Simulation summary

DFT (r2SCAN) run on Sn-doped GaSb (F-43m, 5.5×10²⁰ cm⁻³, 3.12% of Ga sites substituted), periodic array of neutral dopants, at the undoped r2SCAN+rVV10 lattice, no spin-orbit coupling (remark: not checked against measurements) finished: Fermi energy referenced to the CBM (RBA, dopant-free host, same electron density) = 0.544 eV, density of states at the Fermi energy for a rigid-band model of the pristine host with equal electron density = 3e+21 per eV per cm³
TASK on r2SCAN geometries run on Si-doped AlAs (F-43m, 6.8×10²⁰ cm⁻³, 3.12% of Al sites substituted), periodic array of neutral dopants, at the undoped r2SCAN lattice, no spin-orbit coupling (remark: not checked against measurements) finished: Fermi energy above the conduction band edge for jellium doping of the pure host to the same electron density = 0.357 eV
LAK on r2SCAN geometries run on tin-doped Ga₂O₃ in the α (R-3c) phase (Sn on 3.12% of Ga sites, 1.3×10²¹ Sn atoms per cm³), periodic array of neutral dopants, at the undoped r2SCAN lattice, no spin-orbit coupling (remark: not checked against measurements) finished: Fermi energy above the conduction band edge for jellium doping of the pure host to the same electron density = 1.261 eV
DFT (r2SCAN) run on GaP (F-43m) with a substitutional germanium concentration of 1.5×10²¹ cm⁻³ (6.25% of the gallium sublattice), periodic array of neutral dopants, at the undoped r2SCAN lattice, no spin-orbit coupling (remark: not checked against measurements; the sampled k-points may miss some valleys) finished: height of the Fermi level above the conduction band bottom = 0.189 eV
LAK on r2SCAN geometries run on Ga_Zn-doped Zn₂SnO₄ (P₄₁₂₂) at 12.5% site fraction, 3.1×10²¹ Ga/cm³, periodic array of neutral dopants, site beside 6 O, at the undoped r2SCAN lattice, site symmetry 2, no spin-orbit coupling (remark: not checked against measurements; another form is close in energy, and other methods may prefer it) finished: Fermi energy above the conduction band edge for jellium doping of the pure host to the same electron density = 1.916 eV
LAK on r2SCAN geometries run on cubic ZnS (F-43m) with I on 6.25% of the S sites (1.6×10²¹ cm⁻³), periodic array of neutral dopants, at the undoped r2SCAN lattice, no spin-orbit coupling (remark: not checked against measurements; the sampled k-points may miss some valleys) finished: Fermi energy above the conduction band edge for jellium doping of the pure host to the same electron density = 1.075 eV
DFT (r2SCAN) run on InGaZnO₄ (space group R3m) with 1% H substitution on the O sublattice (4.9×10²⁰ cm⁻³), crystal with Ga and Zn in separate layers, periodic array of neutral dopants, site beside 1 Ga and 3 Zn, at the undoped r2SCAN lattice, no spin-orbit coupling (remark: not checked against measurements) finished: Fermi energy above the conduction band edge for jellium doping of the pure host to the same electron density = 0.789 eV
DFT (r2SCAN) run on wurtzite CdSe (P63mc) with Ga on 2.78% of the Cd sites (4.9×10²⁰ cm⁻³), periodic array of neutral dopants, at the undoped r2SCAN+rVV10 lattice, no spin-orbit coupling (remark: not checked against measurements) finished: height of the Fermi level above the conduction band bottom = 1.053 eV
HSE06 on r2SCAN geometries run on cubic SrTiO3 (Pm-3m) with Y on 12.5% of the Sr sites (2.1×10²¹ cm⁻³), periodic array of neutral dopants, at the undoped r2SCAN lattice, no spin-orbit coupling (remark: not checked against measurements; forms that distort the whole host were lower) finished: height of the Fermi level above the conduction band bottom = 0.267 eV
HSE06 on r2SCAN geometries run on Zn2SnO4 (P4122) with Sb on 12.5% of the Sn sites (1.5×10²¹ cm⁻³), periodic array of neutral dopants, at the undoped r2SCAN lattice, no spin-orbit coupling (remark: not checked against measurements) finished: Fermi energy referenced to the CBM (RBA, dopant-free host, same electron density) = 1.385 eV, density of states at the Fermi energy for a rigid-band model of the pristine host with equal electron density = 2.2e+21 per eV per cm³
HSE06 on r2SCAN geometries run on Zn2SnO4 (P4122) with W on 12.5% of the Zn sites (3.1×10²¹ cm⁻³), periodic array of neutral dopants, site beside 6 O, at the undoped r2SCAN lattice, site symmetry 2, no spin-orbit coupling (remark: not checked against measurements) finished: Fermi energy above the conduction band edge for jellium doping of the pure host to the same electron density = 2.056 eV
LAK on r2SCAN geometries run on α-Ga₂O₃ (R-3c) with 1.04 % of the O atoms substituted by F, i.e. 6.5×10²⁰ F per cm³, periodic array of neutral dopants, at the undoped r2SCAN lattice, no spin-orbit coupling (remark: not checked against measurements) finished: height of the Fermi level above the conduction band bottom = 0.862 eV
HSE06 on r2SCAN geometries run on Zn-site-doped ZnO (P63mc, [Hf]/([Hf]+[Zn]) = 6.25%, N_Hf = 2.6×10²¹ cm⁻³), periodic array of neutral dopants, at the undoped r2SCAN lattice, site symmetry 3m, no spin-orbit coupling (remark: not checked against measurements; another form is close in energy, and other methods may prefer it) finished: Fermi energy referenced to the CBM (RBA, dopant-free host, same electron density) = 2.430 eV, density of states at the Fermi energy for a rigid-band model of the pristine host with equal electron density = 4.8e+21 per eV per cm³
TASK on r2SCAN geometries run on α-Ga₂O₃ (R-3c) with 1.56 % of the Ga atoms substituted by Ge, i.e. 6.5×10²⁰ Ge per cm³, periodic array of neutral dopants, at the undoped r2SCAN lattice, no spin-orbit coupling (remark: not checked against measurements) finished: height of the Fermi level above the conduction band bottom = 0.815 eV
TASK on r2SCAN geometries run on Sb_Zn-doped Zn₂SnO₄ (P₄₁₂₂) at 6.25% site fraction, 1.5×10²¹ Sb/cm³, periodic array of neutral dopants, site beside 4 O, at the undoped r2SCAN lattice, site symmetry 2, no spin-orbit coupling (remark: not checked against measurements; the Fermi level is uncertain) finished: height of the Fermi level above the conduction band bottom = 0.876 eV
TASK on r2SCAN geometries run on InAlP₂ in the P-4m2 structure with 6.25% substitution of Al by Si (6.8×10²⁰ cm⁻³), ordered alloy, periodic array of neutral dopants, at the undoped r2SCAN lattice, no spin-orbit coupling (remark: not checked against measurements) finished: Fermi energy referenced to the CBM (RBA, dopant-free host, same electron density) = 0.159 eV, density of states at the Fermi energy for a rigid-band model of the pristine host with equal electron density = 4.7e+21 per eV per cm³